Calculated properties

Q: What does ωB97M-V//ωB97X-D3(BJ) give for the gas-phase dissociative electron attachment e⁻ + CrO2(OH)(OtBu) → CrO2(OH)⁻ + OtBu (remark: not checked against measurements; the double hybrid and the other functionals disagree)?
A: The thermodynamic threshold energy at 0 K is 0.13 eV.

Q: What does RPBE + harmonic transition-state theory on rescaled rev-vdW-DF2 geometries and vibrations give for inward diffusion of H at the Si-terminated ZrSi2(021) surface (axes c < a < b, the most weakly bound atom of an adsorbed layer of 9.8 H atoms/nm² (6 per cell), with the others left on the surface, from its most stable site up to 2.58 Å deep to that 2.58 to 5.16 Å deep, no tunneling) (remark: not checked against measurements)?
A: The decimal logarithm of the rate constant k in reciprocal seconds at 200 °C is 9.5, the decimal logarithm of the rate constant k in reciprocal seconds at 300 °C is 10.2 and the decimal logarithm of the rate constant k in reciprocal seconds at 400 °C is 10.6.

Q: What does rev-vdW-DF2 give for an AbC BcA-stacked parallel MgCl₂-on-SnS₂ heterobilayer (sites lettered from the bottom, anions in capitals, strained to a common lattice) (remark: not checked against measurements)?
A: The vacuum-aligned VBM (upper-side vacuum) is -6.819 eV and the CBM energy referenced to the top-surface vacuum level is -5.357 eV.

Task: estimate the DFT-r2SCAN result for diffusion of the pair of substitutional P and a vacancy on Ni sites along the (011) twin boundary in MnP-type NiSi (remark: not checked against measurements; a path might leave an antisite behind).
Answer: migration barrier Em, [100] direction 2.27 eV and migration barrier Em, [011̄] direction 2.11 eV

Q: What does transition-state theory on r²SCAN+rVV10 give for the reaction Ta-O + CH3OH → Ta-OCH3 + H-O of one molecule with one Ta-O bond in a-Ta₂O₅ (at one 1.97 Å bond picked for a low transition state and for a low product, with the attacked Ta bonded to 6 O, and the leaving O to 2 Ta at an angle of 171° to the bond) (remark: not checked against measurements; a learned potential made the glass; other bonds change too; may be several orders of magnitude too high; the search is unsure in glasses with a metal; the attacked bond doesn't fully break; no tunnelling or back reaction)?
A: The log₁₀ of the elementary-step rate constant in s⁻¹ once the molecule has reached the bond, at 25 °C is 7.9 and the log₁₀ of the pseudo-first-order rate constant per bond in s⁻¹, in equilibrium with gas at 1 bar and 25 °C is 1.9.

Task: estimate the HISS result for a substitutional B at the Si dangling-bond position (2 Si + 1 O back bonds) near HfSiO₄/Si(001) (0.7 Å into the Si from interface 1, the upper (001) face of Si against HfSiO4) (remark: one site in one model; one charge is only metastable; includes a wider rearrangement of the stack; the carrier is trapped on other atoms nearby; the same calculation in HSE06 missed its lab check).
Answer: +2/+1 trap level above the silicon valence band edge -0.02 eV

Q: What does r²SCAN+rVV10 give for the band of the rock of CH3 bonded to N (the highest in wavenumber of 3 such; one mode per cell) at the reacting site after the step SiMe3(NMe2) → SiMe3* + NMe2* on bare Ag(111) (1.2 nm² cell) (remark: not checked against measurements; the product may have lower forms)?
A: The out-of-plane IR intensity per cell is 1.0 km/mol.

Q: What does DFT-HSE06 give for the Ti_Zr–Va_O center in baddeleyite (zirconia) (in its lowest form at each charge) (remark: not checked against measurements)?
A: The shift of the defect formation energy on -1.5% hydrostatic volume change, q = +2, Fermi level pinned at the valence band maximum is -101 meV, the shift of the defect formation energy on +1.5% hydrostatic volume change, q = +2, Fermi level pinned at the valence band maximum is 62 meV, the formation energy at -2% (001) biaxial strain relative to the unstrained crystal, charge state +2, Fermi level at the valence band maximum is -399 meV, the formation energy at +2% (001) biaxial strain relative to the unstrained crystal, charge state +2, Fermi level at the valence band maximum is 147 meV, the ΔEf (q = +2, EF = E_VBM) at -1% strain under uniaxial stress along [100] is -62 meV and the ΔEf (q = +2, EF = E_VBM) at +1% strain under uniaxial stress along [100] is 56 meV.

Task: estimate the ωB97M-V/SMD//B3LYP-D4 result for Zr–O bond cleavage in Zr(OH)F₂-OZr(OH)₃ (a cluster model of ZrO₂) by OH⁻ in aqueous solution (3 further explicit waters, etchant at 1 mol/L, hydrolysis) (remark: this method missed its lab check; the metal has fewer neighbors than in many solids, so may react far more easily than its film; the metal may hold too few waters; ωB97M-V's barriers on metals are below measured ones; forms with a further bridge, which can be much lower, were left out).
Answer: gas-phase electronic contribution to the activation free energy at 25 °C 29.5 kJ mol⁻¹, solvation contribution to the Gibbs free energy of activation (implicit solvent, 25 °C) 22.2 kJ mol⁻¹, ΔZPE term of the free-energy barrier ΔG‡ at 25 °C 5.4 kJ mol⁻¹, thermal enthalpy part of the Gibbs energy barrier at 25 °C -5.2 kJ mol⁻¹ and entropic barrier −TΔS‡ at 25 °C 10.6 kJ mol⁻¹

Task: estimate the one-shot HSE06 on r²SCAN+rVV10 orbitals and geometries result for a vacuum-separated ZrO₂ (001) slab containing 6 cation layers and constructed from the monoclinic structure (space group P21/c) (2×1 cell, bare, doped with 2 Lu for Zr and 1 O vacancy per 54 Å² cell, dopants in the second cation layer) (remark: the same calculation in r2SCAN+rVV10 missed its lab check; includes a move of the O vacancy to the surface; the doped film is only metastable with the dopants in the middle).
Answer: Lu segregation energy relative to the film center, negative when favorable -0.506 eV per Lu

Task: estimate the rev-vdW-DF2 result for CO adsorbed on the I-precovered (4.9 nm⁻²), Al/Ir-terminated IrAl(110) surface (1.02 nm² cell) (remark: this method missed its lab check on clean surfaces).
Answer: surface binding energy of the adsorbate, Eb (negative if bound) -1.91 eV and change in E_ads with respect to the pristine surface (positive = less strongly bound) 0.28 eV

Q: What does HISS give for a Ge vacancy near the interface of GeO2 on Ge(001) (3.5 Å into the Ge from interface 1, at a site bonded to 4 Ge) (remark: one site in one model; one charge is only metastable; not converged with the cell's size; the same calculation in HSE06 missed its lab check)?
A: The -2/-3 trap level above the germanium valence band edge is 0.96 eV.